* ScBi2S4Br in C2/m: DFT-r2SCAN volume per atom 25.2 Å³ per atom